Computed values

Q: What does optB88-vdW//rev-vdW-DF2 give for the reaction HfHCp(NH)Cl* → HfHCpCl* + NH* on Hf/N-terminated HfN(100) (remark: this method puts whole depositions too far uphill)?
A: The reaction energy (each species adsorbed separately) is 1.40 eV.

Task: estimate the r²SCAN result for an excess Co atom in non-crystalline ZrO2 (charge +2, Fermi level at the gap centre, ⟨lowest-energy site⟩ averaged over the simulation cells) (remark: not checked against measurements; a learned potential made the glass).
Answer: solution energy (against bulk Co) -0.45 eV and solution energy (against a free Co atom) -5.08 eV

Task: estimate the rev-vdW-DF2//r²SCAN+rVV10 result for the reaction N(g) → N(surface) on N-covered W(110) at a coverage of 1.2 N atoms/nm², starting from the clean surface (0.85 nm² surface cell) (remark: r2SCAN+rVV10 missed its lab check).
Answer: mean reaction energy (from zero up to this coverage) -7.10 eV

Task: estimate the rev-vdW-DF2 result for the elementary step cyclo[C(CH2CH3)(SiCl)CHCHCHCH]* → cyclo[C(CH2CH3)(Si)CHCHCHCH]* + Cl* on the Co/Si-terminated CoSi2(110) surface.
Answer: Si-Cl distance in the transition state (breaking bond) 2.83 Å, magnitude of the transition state's imaginary frequency (rigid slab) 54 cm-1, net Bader charge on the adsorbate in the transition state -0.32 e and zero-point correction to the forward barrier -0.02 eV

Q: What does r²SCAN ΔSCF on r²SCAN+rVV10 geometries give for a surface O atom (bonded to H and 2 La, and to Zr of the adsorbate; level with the adsorbate-free surface's top heavy atom) beside the adsorbed product of the step O-H* + O-Zr(NEtMe)3* → (O)2Zr(NEtMe)2* + HNEtMe (earlier: Zr(NEtMe)4 binds at O-H and loses NEtMe as HNEtMe) on hydroxylated h-La2O3(0001) with 10.0 OH nm⁻² (adsorbed at an areal density of 0.83/nm²) (remark: its lab check passed, but had no case like this; one of several forms of this termination; the surface is metastable, as it has a lower form; the product may have lower forms; a little less sure, as it converged slowly)?
A: The core-level O 1s binding energy (from the vacuum level of the adsorbate-free surface, calibrated to one measured line) is 534.81 eV.

Task: estimate the optB86b-vdW on r²SCAN geometries result for Ru dissolved in OsAl intermetallic [Pm-3m] (Δμi ≤ 0 and vacancy E_f ≥ 0 as the only bounds on the rich limits, no limits from other compounds) (remark: the same calculation in r2SCAN missed its lab check; this route is in doubt).
Answer: equilibrium activation energy of diffusion by Os vacancies, from its most stable site (Os-rich) 4.12 eV, equilibrium activation energy of diffusion by Al vacancies, from its most stable site (Os-rich) 7.45 eV, equilibrium activation energy of diffusion by Os vacancies, from its most stable site (Al-rich) 3.38 eV and equilibrium activation energy of diffusion by Al vacancies, from its most stable site (Al-rich) 9.66 eV

Q: What does RPBE//rev-vdW-DF2 give for Mo(N(CH3)2)4 adsorbed on Mo(321) precovered with 5.4 CH3 per nm² (1.67 nm² cell) (remark: the same calculation in rev-vdW-DF2 missed its lab check on clean surfaces; the layer rearranges into a higher form than its reference, and a lower one may exist; an adsorbed state may be short-lived; the search may have missed a lower arrangement of the layer)?
A: The change in adsorption energy from the clean surface (positive if weaker) is 3.15 eV.

Task: estimate the r²SCAN on HSE06 geometries result for In incorporated on the Hf sublattice paired with N incorporated on the O sublattice in monoclinic HfO2 (charge -1, spin 1/2, on the O site with 3 Hf at a mean 2.08 Å, about C1 symmetry, nucleus: Hf with 6 O at 2.04 to 2.23 Å and 1 N at 2.10 Å, 2.1 Å from the atom with the most spin) (remark: this charge is never the stable one; the isotropic part lacks core polarization).
Answer: isotropic ¹⁷⁷Hf hyperfine coupling a -29.3 MHz and axial ¹⁷⁷Hf hyperfine coupling b (A∥ = a + 2b) 0.97 MHz

Q: What does HISS give for an O vacancy with added 2 F near the interface of SiO2 on Si(001) (model 3) (0.3 Å into the Si from interface 1) (remark: one site in one model; includes a wider rearrangement of the stack; not checked against measurements)?
A: The binding energy (positive if bound) relative to 2 free F atoms (charge 0 before and after) is 9.71 eV, the binding energy (positive if bound) relative to 2 free F atoms (Fermi level at the VBM of Si) is 9.71 eV, the binding energy (positive if bound) relative to 2 free F atoms (Fermi level at mid-gap of Si) is 9.71 eV and the binding energy (positive if bound) relative to 2 free F atoms (Fermi level at the CBM of Si) is 9.71 eV.

Task: estimate the ωB97M-V/SMD//B3LYP-D4 with 12 explicit outer waters plus a DLPNO-CCSD(T) correction found without them result for the dissociation of [Au(C2O4)(H2O)]⁻ into [Au(C2O4)(OH)]²⁻ and H⁺ in water (ligand, in any protonation state: oxalate) (remark: the same calculation in ωB97M-V/SMD missed its lab check; the method's mean absolute error on like measurements is 1.9 log units).
Answer: pKa at 25 °C 8.0

Task: estimate the HSE06 on r²SCAN geometries result for an O atom (bonded to 3 In and 1 Zn; 3.52 Å from the defect) at an O vacancy (charge 0; the missing O was bonded to 2 In and 2 Zn; nearest metals In at 1.5 Å, Zn at 1.9 Å, Zn at 2.4 Å, In at 2.5 Å and Zn at 2.9 Å) in amorphous In-Zn oxide (In:Zn = 1:2) (remark: such values missed their lab check; a learned potential made the glass; includes a lasting rearrangement of the glass).
Answer: quadrupole coupling C_Q of ¹⁷O -2.90 MHz

Task: estimate the CCSD(T)//ωB97X-D3(BJ) result for the gas-phase dissociative electron attachment e⁻ + Ni(MeCp)F → NiF⁻ + MeCp (remark: not checked against measurements; a ground state's spin is unsure; an electronic state is unsure).
Answer: thermochemical threshold energy at 0 K 2.58 eV

Task: estimate the ωB97M-V//ωB97X-D3(BJ) result for the reactant complex of the gas-phase ligand exchange Ga(CH3)2F + Al(CH3)3 → Ga(CH3)3 + Al(CH3)2F (singlet) (remark: not checked against measurements).
Answer: enthalpy at 298 K relative to the separated reactants -50.6 kJ/mol

Q: What does PBEsol on r²SCAN geometries give for vacancy-mediated migration of Au in RuAl intermetallic [Pm-3m] (Au substituting for Al together with an Al vacancy as the initial state, whose lowest-energy solute-vacancy complex places Au on an Ru site) (remark: the same calculation in r2SCAN missed its lab check; a structure wasn't relaxed in its final electronic state; the lowest pair isn't fully relaxed; a lower, disordered structure isn't counted; an upper bound; the vacancy wasn't relaxed in its final electronic state)?
A: The activation energy of diffusion at a fixed vacancy concentration is 3.13 eV.

Q: What does r²SCAN+rVV10 give for a shorted capacitor of wurtzite Al0.67Sc0.33N (0001) between Pt(111) electrodes (8 cation planes thick, ordered alloy with zigzag chains of the rarer cation, fcc Pt strained to fit the film, abrupt single-domain model, with Nb in place of the metal of the electrode's first plane at its top interface, polarized away from the top interface) (remark: not checked against measurements; an electrode reconstructed)?
A: The out-of-plane polarization in the film's middle as a share of the bulk's is 107 %.

Task: estimate the DD-r²SCAN result for Fe incorporated on the Ga sublattice paired with a vacancy on the N sublattice in hexagonal GaN (most favourable atomic arrangement for each defect charge) (remark: not checked against measurements).
Answer: relaxation volume (charge +1, Fermi level at the valence band top) -0.5 Å³, relaxation volume (charge +1, Fermi level at the conduction band bottom) 5.5 Å³, slope of the formation energy with tensile biaxial strain in the (001) plane (charge +1, Fermi level at the valence band top) -25 meV/%, slope of the formation energy with tensile strain under uniaxial stress along [100] (charge +1, Fermi level at the valence band top, minimum over orientations) -11 meV/% and slope of the formation energy with tensile strain under uniaxial stress along [100] (charge +1, Fermi level at the valence band top, maximum over orientations) -3 meV/%

Q: What does HSE give for Ni incorporated on the Ba sublattice in tetragonal BaTiO3 (remark: the perfect host is probably unstable at 0 K; less sure for a partly filled d or f shell; the host's gap is unsure; this method missed its lab check)?
A: The transition level below conduction band (0/-1) is 0.27 eV.

Task: estimate the r²SCAN on r²SCAN+rVV10 geometries result for one NO molecule in amorphous SiO2 (low density) (site of lowest insertion energy in one supercell, nearest atom of the unperturbed glass 3.03 Å from its center, tightest contact N–O 2.90 Å) (remark: not checked against measurements; the glass is a bond-switching model; the search can miss sites where the gas takes an electron or reacts).
Answer: solution energy (from the free gas, negative if bound) -0.12 eV

Task: estimate the HSE result for amorphous In-Mg-Zn-O (In:Mg:Zn = 3:1:2) (remark: a learned potential made the glass; not checked against measurements).
Answer: share of the highest filled state on In 3 %, share of the highest filled state on Mg 1 %, share of the highest filled state on Zn 9 % and share of the highest filled state on O 87 %

Task: estimate the GGA-PBEsol result for Ni3Al [Pm-3m] (L12 structure, in shear on (111) along [1-10], other stresses relaxed).
Answer: magnetic moment (per 4-atom cell, at 0% shear strain) 0.72 μB, magnetic moment (per 4-atom cell, at 1.4% shear strain) 0.72 μB, magnetic moment (per 4-atom cell, at 3.5% shear strain) 0.70 μB, magnetic moment (per 4-atom cell, at 7% shear strain) 0.63 μB, magnetic moment (per 4-atom cell, at 10.5% shear strain) 0.46 μB and magnetic moment (per 4-atom cell, at 14% shear strain) 0.00 μB

Task: estimate the r²SCAN on HSE06 geometries result for Ga incorporated on the Zr sublattice paired with a vacancy on the O sublattice in monoclinic ZrO2 [P2_1/c] (charge -2, spin 1/2, on the O site with 3 Zr at a mean 2.09 Å, about C1 symmetry, nucleus: O with 3 Zr at 2.04 to 2.18 Å, 3.82 Å from the atom with the most spin).
Answer: quadrupole coupling eQVzz/h of ¹⁷O 0.85 MHz and net spin on the atom (in its Voronoi cell) 0.013 electrons

Task: estimate the HSE06 on r²SCAN geometries result for a Ga atom (bonded to 4 O; 3.39 Å from the defect) at an O vacancy with one H 2.6 Å away (charge -1; as H on metal; the missing O was bonded to 3 Ga; the metals nearest to the vacant site are Ga at 1.4 Å, Ga at 1.6 Å, Ga at 2.2 Å, Ga at 3.4 Å and Zn at 3.4 Å) in amorphous GaZnO_x (Ga/Zn = 2/1) (remark: such values missed their lab check; a learned potential made the glass; metals trap two of the electrons).
Answer: quadrupole coupling C_Q of ⁷¹Ga 20.1 MHz

Q: What does LDA give for α-PbO2-type TiO2 with 3 P and 1 Li both substituting for Ti per 16 formula units (most stable arrangement identified, cell fully relaxed at 0 GPa) (remark: the same calculation in r2SCAN+rVV10 missed its lab check; the rutile cell can't hold a distortion that may lower it; the α-PbO2-type cell is partly reconstructed; these methods wrongly put other TiO2 phases below rutile; the α-PbO2-type cell's phonons weren't tested)?
A: The energy relative to the rutile phase is -35.9 meV per formula unit.

Q: What does HISS give for Te on Si's site next to interstitial O in diamond cubic Si [Fd-3m] (net spin 0 μB at charge +2 and 1 μB at charge +1)?
A: The mass-weighted displacement ΔQ between the charge states (+2/+1) is 0.65 amu^½ Å and the largest displacement of an atom between the charge states (+2/+1) is 0.06 Å.